Formula & Space group & Case & Method & Result \\
\hline
ordered Sc0.25In0.5Al0.25N & R-3m, rhombohedral & +1.2% isotropic strain within the (0001) plane & DFT (PBEsol) & energy relative to the unstrained cell 4.282 meV/atom; mean in-plane stress, positive in tension 5.329 GPa \\
LiY2AuO2Te2 & P-4m2, tetragonal & under uniaxial strain of +2.4% in the [100] direction, other dimensions fixed & OFR2 & energy relative to the unstrained cell 4.524 meV/atom; uniaxial stress, positive in tension 3.268 GPa \\
ordered In0.75Ga0.25Te0.5Se0.5 & R3m, rhombohedral & applied [1-100]–[11-20] shear of +2.25% & r2SCAN+rVV10 & energy relative to the unstrained cell 1.125 meV/atom; shear stress 0.514 GPa \\
PtCu3 & Pm-3m & +2% uniaxial strain along [110] & MEAM (force field) & energy relative to the unstrained cell 1.925 meV/atom; uniaxial stress, positive in tension 2.321 GPa \\